Formula & Symmetry & Case & Method & Result \\
\hline
Y4CPb2 & I4/mmm & - & r²SCAN & density 6.986 g/cm³; mean distance to the nearest neighbour 2.672 Å; lattice constant a 4.813 Å; lattice constant c 16.05 Å; mean distance from the Pb site to its 9 nearest neighbours 3.346 Å \\
RhZn7 & Fm-3m & - & GGA-PBEsol & longitudinal speed of sound in a polycrystal 4.617 km/s; transverse speed of sound in a polycrystal 2.252 km/s; elastic Debye temperature 315.6 K \\
Sc2TaNbO8 & Pnc2 & - & MACE-MPA-0 (machine-learned potential) & lowest optical phonon at the zone centre (negative if imaginary) 72.26 cm⁻¹ \\
ZrTaSn2S8 & P2/m & - & HSE06+D3(BJ) & calculated band gap 0.0 eV \\
Sc5Al & P-62m & - & PET-MAD-S 1.6 (machine-learned potential) & formation energy -0.1 eV per atom \\
RuCu2 & Cmcm & - & DFT-LDA & density of states within about 0.2 eV of the Fermi level 0.955 states/eV per atom \\
MgLa2O4 & Cmce & - & vdW-DF2 & volume 15 Å³ per atom \\
Cu2SiSe3 & Cc & -1.6% isotropic strain within the (010) plane & r2SCAN-L & calculated band gap 0.6 eV \\